{"formula": "Ge dangling bond with two Ge and one O back bonds near the Ge(001)/GeO2 interface", "case": "0.9 Å into the Ge from interface 1, total charge 0, reaction: Ge• + NH3 → Ge-NH2 + H", "xc": "RPBE", "remark": "one path at one site in one model; the bonds that change differ from those named; the released atom ends up bonded, not free; not checked against measurements", "energy of the final state relative to the neutral dangling bond alone and NH3 in the gas [eV]": 1.63}
{"formula": "a Si dangling bond (backed by three O) near the interface of SiO2 on Si0.75Ge0.25(001) strained to Si", "case": "3.6 Å into the amorphous SiO2 from interface 2, total charge 0, reaction: Si• + NH3 → Si-NH2 + H", "xc": "HSE06", "remark": "one path at one site in one model; the bonds that change differ from those named; the products have a lower arrangement; not checked against measurements", "energy of the final state relative to the neutral dangling bond alone and NH3 in the gas [eV]": -0.05}
{"formula": "dangling bond on Si bonded to two O and one Ge, near the interface between SiO2 and the underlying Ge(001)", "case": "1.1 Å into the amorphous SiO2 from interface 2, total charge 0, reaction: Si• + NH3 → Si-NH2 + H", "xc": "HSE06", "remark": "one path at one site in one model; the bonds that change differ from those named; the released atom ends up bonded, not free; an end point may not be fully relaxed; the path dips below its end; the products have a lower arrangement; not checked against measurements", "energy of the final state relative to the neutral dangling bond alone and NH3 in the gas [eV]": 0.06}